Simulation summary

ordered GaSi0.5Ge0.5O3 (P31m), under 6 GPa pressure by PBEsol → effective mass of electrons 0.34 m_0